InGaZnO4 in the amorphous state, In atom (with a share of the trapped electrons; neighbours O at 2.24, 2.32, 2.33 and 2.45 Å; nearest metal Ga at 3.06 Å; 3.96 Å from the defect) at an O vacancy holding one H (charge -1; as H on metal; the missing O was bonded to 2 In and 1 Ga; nearest metals Ga at 2.1 Å, Ga at 2.3 Å, In at 2.6 Å, In at 2.8 Å and In at 3.5 Å) by r2SCAN ΔSCF (remark: not checked against measurements; a learned potential made the glass; it may ionize in a larger cell; metals trap two of the electrons, and in HSE06 such forms are almost never as stable as charge +1; without the cell's charged background, about 0.2 eV higher per unit of positive charge) => indium 3d core-level binding energy minus its mean value in the film without defects -1.02 eV